211 MAX phase AlCNb2, at a pressure of 6 GPa / PET-MAD-S 1.6 (machine-learned potential) (remark: without LO-TO splitting) / ω_max(Γ) 638 cm-1
ordered CrP0.5As0.5 [Pmn2_1, orthorhombic], uniaxial strain ε = +2% along [010] / GGA-PBE / lattice parameter a 3.115 angstrom / lattice constant b 5.645 angstrom / unit cell dimension c 6.081 angstrom / mass density 6.519 g/cm³ / mean distance to the closest neighbouring atom 2.346 angstrom / shortest center-to-vertex distance in the P coordination polyhedron 2.304 angstrom